Compound, Symmetry, Theory, Result, experiment
Rb2KAlP2, Ibam, r2SCAN+rVV10, Rb 4p electron count per atom (filled states) 6.0; occupied Rb 4p band center relative to the valence band maximum -12.21 eV; K 3p electron count per atom (filled states) 6.0; occupied K 3p band center relative to the valence band maximum -14.75 eV; Al 3p electron count per atom (filled states) 1.9; P 3p electron count per atom (filled states) 4.5, -
K3PbNp3S8, R-3m, r2SCAN+rVV10, plasma energy 0.54 eV; √⟨v_F²⟩ 1.04 ×10⁵ m/s; ρλ 191 ×10⁻¹⁶ Ω m²; smallest intraband plasma frequency 0.05 eV; plasma frequency along the direction where it is highest 0.66 eV; electrical resistivity times electron mean free path (ρ·λ) for transport along the best axis 128 ×10⁻¹⁶ Ω m², -
BaLa5Bi6, C2/m, r2SCAN+rVV10, worst-axis resistivity scaling figure of merit ρ0 × λ 42.4 ×10⁻¹⁶ Ω m², -
ScCoSn, Cmcm, DFT-r2SCAN, N_3d(EF) of Sc in states/(eV·Sc atom) 0.52; N_3d(EF) of Co in states/(eV·Co atom) 0.77; N_5s(EF) of Sn in states/(eV·Sn atom) 0.026; N_5p(EF) of Sn in states/(eV·Sn atom) 0.32, -
ZnSeO3, C2/m, r2SCAN+rVV10, Bader partial charge averaged over Zn sites 1.43 e; Bader partial charge averaged over Se sites 2.06 e; Bader partial charge averaged over O sites -1.16 e, -
La6PtAs2Se3, C2/m, r2SCAN+rVV10, plasma energy 2.07 eV; √⟨v_F²⟩ 2.96 ×10⁵ m/s; ρλ 38.4 ×10⁻¹⁶ Ω m²; smallest intraband plasma frequency 1.41 eV; plasma frequency along the direction where it is highest 2.36 eV; electrical resistivity times electron mean free path (ρ·λ) for transport along the best axis 29.9 ×10⁻¹⁶ Ω m², -
In2O3, R3m, DFT-r2SCAN, formation energy per atom -1.74 eV per atom, In2O3 (Ia-3): formation enthalpy -221.3 kcal/mol (298 K)
BiCuS2, R-3m, DFT-HSE06, theoretical Eg^dir 2.46 eV; theoretical Eg (with SOC) 1.04 eV; theoretical smallest same-k valence-to-conduction gap with SOC 1.84 eV, "BiCuS2 (Pnma): band gap 1.65 eV (approximate value), band gap 1.65 eV"
W2Mn3Si, P63/mmc, DFT-r2SCAN, N_5d(EF) of W in states/(eV·W atom) 0.46; N_3d(EF) of Mn in states/(eV·Mn atom) 0.50; N_3p(EF) of Si in states/(eV·Si atom) 0.064, -
ZnIn8Bi2, Immm, DFT-r2SCAN, Bi 6s electron count per atom (filled states) 1.7; mean energy of the filled bismuth 6s states measured from the Fermi level -10.69 eV; Bi 6p electron count per atom (filled states) 3.1; mean energy of the filled bismuth 6p states measured from the Fermi level -2.69 eV, -
tetragonal NaGdW2O8, I-4, DFT-r2SCAN, magnitude of CQ(Gd) 241 MHz; highest zero-field quadrupole resonance frequency of the Gd nuclei 120 MHz, -
YNbPt2Sn2, Pmn21, DFT-r2SCAN, hole eff. mass (a direction) 0.47 m0; effective mass of holes in the c direction 1.1 m0; hole effective mass along b 6.1 m0, -
Cu2Co3Mn3O16, Cm, r2SCAN+U, NV (300 K) 4.1e+20 cm^-3; spacing between the uppermost valence band and the next one of like spin 0.02 eV; energy distance to the opposite-spin VBM 0.10 eV, -
SrMgIn11, C2/m, DFT-r2SCAN, plasma energy 5.34 eV; √⟨v_F²⟩ 8.40 ×10⁵ m/s; ρλ 15.4 ×10⁻¹⁶ Ω m²; smallest intraband plasma frequency 5.17 eV; plasma frequency along the direction where it is highest 5.56 eV; electrical resistivity times electron mean free path (ρ·λ) for transport along the best axis 14.5 ×10⁻¹⁶ Ω m², -
Y3Bi2Se, P-3m1, r2SCAN+rVV10, rigidity modulus 41.1 GPa; E 102 GPa; transverse contraction ratio 0.25; mass per unit volume 7.40 g/cm³; bulk modulus of elasticity 67.1 GPa; elastic anisotropy index Aᵁ 1.1, -
Hf4MnPd, P4/mmm, DFT-r2SCAN, N_5d(EF) of Hf in states/(eV·Hf atom) 0.81; N_3d(EF) of Mn in states/(eV·Mn atom) 0.77; N_4d(EF) of Pd in states/(eV·Pd atom) 0.38, -
Rb4PoO4, P-1, DFT-r2SCAN, electric field gradient Vzz at Po -39.2 ×10²¹ V/m²; EFG asymmetry (Po) 0.07, -
Ta6WFe5, Cmmm, DFT-r2SCAN, Ta-projected spin moment magnitude from a calculation with spin-orbit coupling 0.29 Bohr magnetons; Fe-projected spin moment magnitude from a calculation with spin-orbit coupling 1.59 Bohr magnetons; net μ_spin (SOC) 4.47 μB per formula unit, -
SnBr4, P21/c, r2SCAN+rVV10, rigidity modulus 5.4 GPa; E 13.2 GPa; transverse contraction ratio 0.23; mass per unit volume 4.11 g/cm³; bulk modulus of elasticity 8.3 GPa; elastic anisotropy index Aᵁ 0.09, density 3.7 g/cm³ (298 K)
Mo4InGaC2, P-6m2, DFT-r2SCAN, CIE 1976 lightness 72; CIE 1976 a* coordinate 7; CIELAB b* -4; C*ab 8, -
PbBPO5, P3121, r2SCAN shifted to the HSE06 gap+SOC, RI at 589 nm (polarization ⊥ c) 1.88; refractive index nc at 589 nm 1.91, -
ScWC2, P63/mmc, DFT-r2SCAN, cell volume per atom 11.1 Å^3/atom, -
Rh2CoGa, P4/mmm, DFT-r2SCAN, minimum Rh–Co interatomic distance 2.58 Å; minimum Rh–Ga interatomic distance 2.58 Å, -
Ca5Ge2Te2, Cmce, r2SCAN+rVV10, rigidity modulus 32.2 GPa; E 78.3 GPa; transverse contraction ratio 0.21; mass per unit volume 4.00 g/cm³; bulk modulus of elasticity 45.6 GPa; elastic anisotropy index Aᵁ 0.07, -